Formula & System & Method & Remark & Standard deviation of the whole ESR pattern from In, Ga and H hyperfine splittings [mT] & Standard deviation of the whole ESR pattern from In, Ga and H hyperfine splittings (without the nucleus that adds most) [mT] & Participation ratio of the spin (as a share of a cell of about 170 atoms) \\
\hline
amorphous InGaZnO4 (cooled at 3 K/ps) & O vacancy (charge +1; the missing O was bonded to 1 In, 1 Ga and 2 Zn; nearest metals Ga at 1.9 Å, Zn at 2.0 Å, Zn at 2.3 Å, In at 2.5 Å and Zn at 3.0 Å) & HSE06 on r²SCAN geometries & not checked against measurements; a learned potential made the glass; this form is never the stable one in HSE06 & 59.0 & 21.6 & 0.047 \\